FePS [P21/c]; r2SCAN meta-GGA; calculated density 4.99 g cm⁻³; formation energy with respect to competing phases -22 meV per atom; crystal binding energy relative to isolated atoms 4.17 eV atom⁻¹; vs experiment: density = 4.84 g/cm³ (arsenopyrite type, 298 K, X-ray density)
IrO(OH) [Pmn2₁]; r2SCAN meta-GGA; calculated density 11.07 g cm⁻³; formation energy with respect to competing phases 114 meV per atom; crystal binding energy relative to isolated atoms 4.60 eV atom⁻¹